- gas-phase dissociation Si(nPr)Cl2⁺ → SiCl2 + nPr⁺ (rearranged): ωB97M-V//ωB97X-D3(BJ) (remark: not checked against measurements) ΔE_diss(0 K) 1.99 eV
- Ni(CO)2⁺ + NH3 dissociation channel of isolated Ni(CO)2(NH3)⁺: ωB97M-V//ωB97X-D3(BJ) (remark: not checked against measurements; unsure, as CCSD(T) disagrees; the double hybrid and the other functionals disagree) ΔE_diss(0 K) 1.78 eV
- gas-phase dissociation AgCl(PH3)⁻ → Ag(PH3)⁻ (as loosely held pieces) + Cl: ωB97M-V//ωB97X-D3(BJ) (remark: not checked against measurements) ΔE_diss(0 K) 3.63 eV
- gas-phase Br-loss channel [MoBr2(CO)4]⁺ → [MoBr(CO)4]⁺ + Br: ωB97M-V//ωB97X-D3(BJ) (remark: not checked against measurements; a ground state's spin is unsure) ΔE_diss(0 K) 2.58 eV
- gas-phase dissociation TiCl4(SMe2)⁻ → TiCl4⁻ + Me2S: ωB97M-V//ωB97X-D3(BJ) (remark: not checked against measurements; far from the other functionals) ΔE_diss(0 K) 0.35 eV
- gas-phase dissociation C2H5Br⁻ (in loosely held pieces) → CH2Br + CH3⁻, parent molecule: bromoethane: ωB97M-V//ωB97X-D3(BJ) (remark: not checked against measurements) ΔE_diss(0 K) 4.28 eV
- formation of O⁺ and SOBr by cleavage of the rearranged molecular ion SO2Br⁺ in the gas phase: ωB97M-V//ωB97X-D3(BJ) (remark: not checked against measurements) ΔE_diss(0 K) 7.86 eV
- the gas-phase dissociation IrCp(C2Me2)⁺ → IrCp⁺ + MeC≡CMe, C2Me2: 2-butyne: ωB97M-V//ωB97X-D3(BJ) (remark: not checked against measurements) ΔE_diss(0 K) 3.44 eV
- gas-phase dissociation GaMe2(iBu)⁺ → GaMe2⁺ + iBu: ωB97M-V//ωB97X-D3(BJ) (remark: not checked against measurements) ΔE_diss(0 K) 0.96 eV
- gas-phase dissociation ZnMe(NHtBu)⁻ → Zn(NHtBu) + CH3⁻: ωB97M-V//ωB97X-D3(BJ) (remark: not checked against measurements; the ion is at best metastable) ΔE_diss(0 K) 2.85 eV
- gas-phase dissociation SiH3(SMe)⁺ → SiH2(SMe) + H⁺: ωB97M-V//ωB97X-D3(BJ) (remark: not checked against measurements) ΔE_diss(0 K) 8.35 eV
- gas-phase dissociation CF3CF=CH2⁻ → CF3CFCH + H⁻, parent molecule: 2,3,3,3-tetrafluoropropene: ωB97M-V//ωB97X-D3(BJ) (remark: not checked against measurements; the ion is at best metastable) ΔE_diss(0 K) 3.78 eV
- the gas-phase dissociation S(O)H⁺ → SO⁺ + H: ωB97M-V//ωB97X-D3(BJ) (remark: not checked against measurements) ΔE_diss(0 K) 2.82 eV
- gas-phase dissociation Al(nPr)Cl2⁺ → Al(nPr)Cl + Cl⁺: ωB97M-V//ωB97X-D3(BJ) (remark: not checked against measurements) ΔE_diss(0 K) 8.80 eV
- the gas-phase dissociation PdH2⁻ → PdH + H⁻: ωB97M-V//ωB97X-D3(BJ) (remark: not checked against measurements) ΔE_diss(0 K) 2.60 eV
- gas-phase dissociation AlMePh⁺ → AlMe⁺ + Ph: ωB97M-V//ωB97X-D3(BJ) (remark: not checked against measurements) ΔE_diss(0 K) 4.01 eV
- gas-phase dissociation ZrMeCl⁺ → ZrMe + Cl⁺: ωB97M-V//ωB97X-D3(BJ) (remark: not checked against measurements; a ground state's spin is unsure) ΔE_diss(0 K) 11.53 eV
- gas-phase dissociation SiMe3(OAc)⁻ → SiMe2(OAc)⁻ (rearranged) + CH3: ωB97M-V//ωB97X-D3(BJ) (remark: not checked against measurements; the ion is at best metastable) ΔE_diss(0 K) 1.73 eV
- ZrF3⁺ + NH2 dissociation channel of isolated ZrF3(NH2)⁺: ωB97M-V//ωB97X-D3(BJ) (remark: not checked against measurements) ΔE_diss(0 K) 2.44 eV
- gas-phase reaction GeH2⁻ → GeH + H⁻: ωB97M-V//ωB97X-D3(BJ) (remark: not checked against measurements) ΔE_diss(0 K) 3.15 eV
- the gas-phase dissociation GeF4(OMe2)⁻ (in loosely held pieces) → GeF3(OMe2)⁻ (as loosely held pieces) + F: ωB97M-V//ωB97X-D3(BJ) (remark: not checked against measurements) ΔE_diss(0 K) 2.84 eV
- reaction Sn(CF3)⁺(g) → Sn⁺(g) + CF3(g): ωB97M-V//ωB97X-D3(BJ) (remark: not checked against measurements) ΔE_diss(0 K) 1.71 eV
- gas-phase dissociation MeOH⁺ → CH2OH + H⁺, parent molecule: methanol: ωB97M-V//ωB97X-D3(BJ) (remark: not checked against measurements) ΔE_diss(0 K) 6.90 eV
- gas-phase dissociation Si(CH2SiMe3)Cl3⁺ → Si(CH2SiMe3)Cl2⁺ + Cl: ωB97M-V//ωB97X-D3(BJ) (remark: not checked against measurements) ΔE_diss(0 K) 1.98 eV
- gas-phase reaction IrO(OH)2⁻ → Ir(OH)2 + O⁻: ωB97M-V//ωB97X-D3(BJ) (remark: not checked against measurements; includes a large, rough spin-orbit shift; a ground state's spin is unsure; spin-contaminated) ΔE_diss(0 K) 4.97 eV
- gas-phase cleavage of the Ta⁺–O bond in TaO⁺ to give Ta⁺ and O: ωB97M-V//ωB97X-D3(BJ) (remark: not checked against measurements; an atom's spin-orbit lowering may be too small) ΔE_diss(0 K) 7.32 eV
- gas-phase dissociation Si(OH)(OtBu)2⁻ → Si(OH)(OtBu) + OtBu⁻: ωB97M-V//ωB97X-D3(BJ) (remark: not checked against measurements) ΔE_diss(0 K) 2.43 eV
- the gas-phase dissociation SnOF⁻ → SnF + O⁻: ωB97M-V//ωB97X-D3(BJ) (remark: not checked against measurements) ΔE_diss(0 K) 4.93 eV
- gas-phase Cl-loss channel [CFClI]⁺ → [CFI]⁺ + Cl: ωB97M-V//ωB97X-D3(BJ) (remark: not checked against measurements) ΔE_diss(0 K) 4.21 eV
- gas-phase dissociation B(iPr)Cl2⁻ → BCl2 + iPr⁻: ωB97M-V//ωB97X-D3(BJ) (remark: not checked against measurements) ΔE_diss(0 K) 4.64 eV
- gas-phase dissociation SiH2Et⁺ → SiHEt⁺ + H: ωB97M-V//ωB97X-D3(BJ) (remark: not checked against measurements) ΔE_diss(0 K) 3.89 eV
- gas-phase dissociation PO(OMe)2⁺ → P(OMe)2 + O⁺: ωB97M-V//ωB97X-D3(BJ) (remark: not checked against measurements) ΔE_diss(0 K) 11.87 eV